Calculated properties

Task: estimate the PBEsol+DMFT result for Hf$_{2}$NbVN$_{4}$ (P-1) (P-1 ordered phase, 60% dissimilar pairs).
Answer: largest paramagnetic-state d-shell local moment at long times 0.330 μB, maximum instantaneous local moment of a d shell 1.781 μB and quasiparticle mass enhancement 1/Z 1.419

Q: What does DFT (PBEsol) give for CrGeF$_{4}$ (C2/c) (under 3 GPa)?
A: The cell volume per atom is 13.0 Å^3/atom.

Q: What does DFT (PBEsol) give for tetragonal strontium stannate ((001) in-plane biaxial strain of -1.5%)?
A: The ΔE vs. the undeformed cell is 5.570 meV atom⁻¹ and the half-trace of the in-plane stress tensor (compression negative) is -4.307 GPa.

Q: What does DFT (PBEsol) give for Fe2NiSn (P4/mmm) (on the lattice of Ir2NiSn)?
A: The lowest q = 0 optical phonon frequency ν$_{opt}$ (minus sign if imaginary) is 60.40 cm^-1.

Q: What does DFT (PBEsol) give for Hf$_{2}$CoPd$_{9}$ (P4/mmm)?
A: The E$_{f}$ is -0.58 eV/atom.

Q: What does r2SCAN meta-GGA give for NbMoAs$_{4}$ (P2/m) (sheared by +0.75% between the [010] and [001] axes)?
A: The density of states within about 0.4 eV of the Fermi energy is 0.337 states/eV per atom, the ΔE vs. the undeformed cell is 0.363 meV atom⁻¹ and the σ$_{shear}$ is 0.885 GPa.

Q: What does HSE06 hybrid DFT give for Fr2NaLiSe2 (P-4m2) (on the lattice of Fr2NaLiTe2)?
A: The calculated energy gap is 2.19 eV.

Q: What does DFT (PBEsol) give for Ga2AlAs3 (Cm)?
A: The cell volume per atom is 22.8 Å^3/atom.

Task: estimate the SCAN result for YPt$_{2}$B$_{2}$ (Fddd).
Answer: density of states within about 0.2 eV of the Fermi energy 0.370 states/eV per atom

Task: estimate the SCAN result for Hg$_{2}$GeSiP$_{4}$ (I-4) (remark: doubtful: it includes the strain energy of another functional's geometry).
Answer: E$_{f}$ -0.05 eV/atom

Q: What does WC give for Pd$_{2}$TeSe$_{6}$ (P-31m) (remark: doubtful)?
A: The density of states within about 0.2 eV of the Fermi energy is 0.424 states/eV per atom.

Task: estimate the RPA@r2SCAN result for titanium(IV) sulfide (TiS$_{2}$) (P6$_{3}$/mmc).
Answer: E$_{f}$ -1.34 eV/atom
Experiment gives TiS2 (P-3m1) a formation enthalpy of -407.1 kJ/mol (298 K).

Q: What does HSE06 hybrid DFT give for ScZrP$_{2}$ (P4/mmm) (remark: doubtful: it includes the strain energy of another functional's geometry)?
A: The E$_{f}$ is -1.63 eV/atom.

Q: What does MACE-MPA-0 (machine-learned potential) give for PbMgSn$_{2}$Te$_{4}$ (Cmmm)?
A: The cell volume per atom is 31.9 Å^3/atom.

Task: estimate the rMS-RPBEl result for Cr$_{3}$Pt (Pm-3m).
Answer: calculated energy gap 0.00 eV

Q: What does MS2 give for Ga$_{6}$NPAs$_{4}$ (Pm) (remark: doubtful: it includes the strain energy of another functional's geometry)?
A: The E$_{f}$ is -0.28 eV/atom.